| Crystal | Symmetry | Case | Functional | Remark | Result |
|---|---|---|---|---|---|
| CoPdMn2 | R-3m | - | r²SCAN | - | density of states within about 0.4 eV of the Fermi energy 0.523 states/eV per atom; spin polarization around the Fermi energy -40.81 %; largest atomic spin magnetic moment 3.837 Bohr magnetons |
| Ag2RhRuW4 | Pmma, no. 51 | superlattice, 2/2 stacking | rVV10 | doubtful: it includes the strain energy of another functional's geometry | formation enthalpy 0.43 eV atom⁻¹ |